[DFT-r2SCAN] AlAs (aluminium arsenide) [F-43m], substitutional Fe on the Al site at the As-core 90° Shockley partial, Burgers vector 1/6⟨112⟩, line along ⟨110⟩, glide plane (111), core structure: glide set, with the double-period reconstruction, one defect per 16.1 Å of line (remark: this method missed its lab check in Si; includes the potential of a charged line, which depends on the cell): dislocation binding energy of the defect with charge -1, positive if attractive = 0.90 eV
[DFT-r2SCAN] C [Fd-3m], C vacancy at the Lomer edge dislocation, Burgers vector 1/2⟨110⟩, line along ⟨110⟩, glide plane (001), core structure: 5/7 ring, one defect per 10.1 Å of line (remark: this method missed its lab check in Si; the crystal between the cell's cores is strongly sheared): binding energy to the dislocation (positive = attractive) at a Fermi level 0.05 eV above the VBM = 2.14 eV, binding energy to the dislocation (positive = attractive) at a Fermi level 3.5 eV above the VBM = 2.88 eV
[DFT-r2SCAN] SiC (carborundum) [F-43m], titanium replacing silicon at the carbon core of the Lomer edge dislocation, Burgers vector 1/2⟨110⟩, line along ⟨110⟩, glide plane (001), core structure: 5/7 ring, one defect per 12.3 Å of line (remark: this method missed its lab check in Si; the crystal between the cell's cores is strongly sheared): binding energy to the dislocation (positive = attractive) at a Fermi level 0.34 eV above the VBM = 1.31 eV, binding energy to the dislocation (positive = attractive) at a Fermi level 1.66 eV above the VBM = 1.31 eV
[dielectric-dependent r2SCAN hybrid on r2SCAN geometries] GaN [P63mc], B on Ga's site at the threading screw (c-type) dislocation, Burgers vector [0001], line along [0001], lowest core structure found, one defect per 10.4 Å of line (remark: the same calculation in r2SCAN missed its lab check in Si; the core shifts or is rebuilt, so it depends on the defects' spacing): binding energy to the dislocation (positive = attractive) for a mid-gap Fermi level, charge state +2 at the core and 0 in the bulk = 2.66 eV
[r2SCAN on PBEsol geometries] Ta (tantalum metal) [Im-3m], Ta-site Au impurity at the mixed dislocation (b = 1/2⟨111⟩, character angle 71°), slip vector 1/2⟨111⟩ on (110), line sense along ⟨111⟩, one defect per 8.5 Å of dislocation length (remark: this method missed its lab check): binding energy to the dislocation (positive = attractive) = 0.20 eV
[dielectric-dependent r2SCAN hybrid on r2SCAN geometries] GaAs [F-43m], Cu on Ga's site at the Ga core of the perfect 60° dislocation, Burgers vector 1/2⟨110⟩, line along ⟨110⟩, glide plane (111), core structure: glide set, with a 5/7 ring and a single period, one defect per 16.0 Å of line (remark: the same calculation in r2SCAN missed its lab check in Si): binding energy to the dislocation (positive = attractive) for a mid-gap Fermi level, charge state 0 at the core and -2 in the bulk = 0.66 eV
[HSE06 on r2SCAN geometries] AlSb (aluminium antimonide) [F-43m], Be substituting for Al at the Al core of a 30° Shockley partial, Burgers vector 1/6⟨112⟩, line along ⟨110⟩, glide plane (111), core structure: glide set, with its core atoms paired along the line, one defect per 17.5 Å of line (remark: the same calculation in r2SCAN missed its lab check in Si; includes the potential of a charged line, which depends on the cell): binding energy to the dislocation (positive = attractive) at a Fermi level 0.28 eV above the VBM = 0.91 eV, binding energy to the dislocation (positive = attractive) at a Fermi level 1.35 eV above the VBM = -0.10 eV
[DFT-r2SCAN] GaP [F-43m], In on Ga's site at the Ga core of the 30° Shockley partial, Burgers vector 1/6⟨112⟩, line along ⟨110⟩, glide plane (111), core structure: glide set, with its core atoms paired along the line, one defect per 15.4 Å of line (remark: this method missed its lab check in Si): binding energy to the dislocation (positive = attractive) at a Fermi level 0.42 eV above the VBM = 0.25 eV, binding energy to the dislocation (positive = attractive) at a Fermi level 1.47 eV above the VBM = 0.24 eV
[DFT-PBEsol] W [Im-3m], Rh on W's site at the 1/2⟨111⟩ 71° mixed dislocation, Burgers vector 1/2⟨111⟩, line along ⟨111⟩, glide plane (110), one defect per 8.2 Å of line (remark: the same calculation in r2SCAN missed its lab check): binding energy to the dislocation (positive = attractive) = 1.28 eV
[HSE06 on r2SCAN geometries] InP (indium(III) phosphide) [F-43m], Li interstitial at the P-core Lomer dislocation, Burgers vector 1/2⟨110⟩, line along ⟨110⟩, glide plane (001), core structure: 5/7 ring, one defect per 16.7 Å of line (remark: the same calculation in r2SCAN missed its lab check in Si; may be much too strong, as the cell's other dislocations add to the shear; includes the potential of a charged line, which depends on the cell; the crystal between the cell's cores is strongly sheared): binding energy to the dislocation (positive = attractive) at a Fermi level 0.44 eV above the VBM = -0.02 eV, binding energy to the dislocation (positive = attractive) at a Fermi level 0.91 eV above the VBM = -0.02 eV
[HSE06 on r2SCAN geometries] ZnS (zinc(II) sulfide) [F-43m], substitutional Li on the Zn site at the S-core 30° Shockley partial, Burgers vector 1/6⟨112⟩, line along ⟨110⟩, glide plane (111), core structure: glide set, unreconstructed, one defect per 15.2 Å of line (remark: the same calculation in r2SCAN missed its lab check in Si; only the best place tried, as it's hardly bound or is repelled; the clean core has a lower form, which was corrected for; includes the potential of a charged line, which depends on the cell): binding energy to the dislocation (positive = attractive) for a mid-gap Fermi level, charge state +1 at the core and -1 in the bulk = 0.14 eV
[DFT-r2SCAN] Si [Fd-3m], interstitial He at the 90° Shockley partial, Burgers vector 1/6⟨112⟩, line along ⟨110⟩, glide plane (111), core structure: glide set, with the single-period reconstruction, one defect per 15.4 Å of line (remark: this method missed its lab check; the clean core has a lower form, which was corrected for): dislocation binding energy of the defect with charge 0, positive if attractive = 0.39 eV